| formula | symmetry | system | method | remark | result |
|---|---|---|---|---|---|
| tetragonal O4 Ti1 W1 | I4$_{1}$md, no. 109 | (110) slab, 7.1 Å thick layer | hybrid DFT (HSE06) | doubtful | electron affinity 4.39 eV |
| Sc3Pt2Sn3 | P31m | neutral Sc interstitial, 24-atom cell, from the pure elements | r2SCAN+SOC | doubtful: it includes the strain energy of another functional's geometry | formation energy 0.93 eV |